Simulation summary

[HSE06 hybrid DFT] Mn2Sn3O8(110) (C2/m, #12), 10.5 Å slab: E_vac − E_VBM = 6.88 eV
[HSE06 hybrid DFT] K3PtH5 (P4/mbm, #127): calculated largest spacing between adjacent energy levels near the Fermi level = 4.173 eV, calculated gap between the highest occupied and lowest unoccupied levels = 4.173 eV
[SevenNet-0+D3(BJ) (machine-learned potential)] RhSeI (P21/m, #11) (remark: doubtful: it relaxed to a cell whose proportions differ from the given one's by over 8%): minimum optical phonon frequency ω_min at the Γ point (imaginary modes negative) = 52.80 cm^-1
[PET-OMat-S (machine-learned potential)] Ca3NiCu (P21/m, #11): Debye temperature ΘD from the average sound velocity = 249.7 K
[N12] ordered Si0.75Ge0.25SSe (P1, #1) (remark: doubtful: it includes the strain energy of another functional's geometry): formation energy from the elements = -0.50 eV per atom
[r2SCAN meta-GGA] ZrTaCoSi2 (I-4m2, #119): formation energy from the elements = -0.46 eV per atom
[PET-OMat-S (machine-learned potential)] Ta3W (P4/mmm, #123), Mo at the W position, 1 out of 8: substitution energy = -0.14 eV
[TASK] Y2PtSi(010) (Amm2, #38), 7.9 Å slab: near-Fermi-level density of states (DOS, window half-width ≈ 0.2 eV) = 0.582 states/eV per atom
[HSE06 hybrid DFT] LiGaSi2O6 (C2/c): formation energy from the elements = -2.59 eV per atom
[PET-OMat-S (machine-learned potential)] Ba5Sr4 (I4/mmm, #139), neutral interstitial H, Ba-rich limit, 27-atom supercell: E_form = -0.59 eV
[HSE06 hybrid DFT] Ba4SrSn3O12 (Im-3m, #229), neutral O vacancy (next to 1 Sn), supercell size: 40 atoms, reference: pure elements (remark: doubtful: it includes the strain energy of another functional's geometry): E_form = -1.95 eV
[HSE06 hybrid DFT] MgYAuCu, (110) surface slab, thickness of about 7 Å, with substitution of the outermost Au by Li (remark: doubtful): near-Fermi-level density of states (DOS, window half-width ≈ 0.2 eV) = 0.547 states/eV per atom
[DFT (PBEsol)] HfNi2Si2 (I4/mmm), Ag substituting for Hf, 1 in 5: near-Fermi-level density of states (DOS, window half-width ≈ 0.4 eV) = 0.538 states/eV per atom
[DFT (PBEsol)] ScGa2N3(110) (Cmc21, #36), 9.7 Å slab: surface energy = 1.54 J/m^2
[HSEsol] RhAuIn4(101) (P4/mmm, #123), 3.7 Å slab: calculated energy gap = 0.00 eV
[r2SCAN meta-GGA] Ta2WCo9, (0001) surface slab, film thickness ~12 Å, {111}-oriented with respect to the parent cubic axes, Ru in place of the outermost Co: near-Fermi-level density of states (DOS, window half-width ≈ 0.2 eV) = 1.092 states/eV per atom
[r2SCAN meta-GGA] CuIn2AsS2(100) (I-4m2, #119), 8.1 Å slab: calculated smallest direct gap = 0.370 eV
[DFT (PBEsol)] Ca4MgAg5 (P4/mmm, #123), Sr at the Ca position (8-fold site), 1 out of 16: near-Fermi-level density of states (DOS, window half-width ≈ 0.4 eV) = 0.555 states/eV per atom
[HSE06 hybrid DFT] CuZn2WO6 (P1, #1), neutral O vacancy (site 5 of 6), supercell size: 30 atoms, reference: pure elements (remark: doubtful: it includes the strain energy of another functional's geometry): E_form = 3.56 eV
[DFT (PBEsol)] Cs2YbBr4 (I4/mmm, #139): average high-frequency dielectric constant = 2.932, directionally averaged long-wavelength refractive index = 1.712, ne − no = -0.008
[r2SCAN+D3(BJ)] In3SbTe6 (P21/m, #11), Pb at the Sb position, 1 out of 4: cell length a = 12.38 Å, cell parameter along the b axis = 4.245 Å, length of lattice vector c = 14.01 Å, average distance from the dopant site to its 5 nearest neighbors = 3.252 Å, change in average atomic volume = 0.229 %
[PBEsol+DMFT] Zr10CrSb4As (C2, #5), neutral Zr vacancy (6-fold site), 32-atom simulation cell: largest local d moment surviving at long times in the paramagnet = 0.480 μB, largest instantaneous d-shell moment m_inst = 2.140 μB
[vdW-DF-cx] Fe2Pt2Ni5(100) (C2/m, #12), 12.0 Å slab: vacuum work function = 4.96 eV
[DFT-LDA] CaFeRuSiP (Imm2, #44): near-Fermi-level density of states (DOS, window half-width ≈ 0.4 eV) = 0.648 states/eV per atom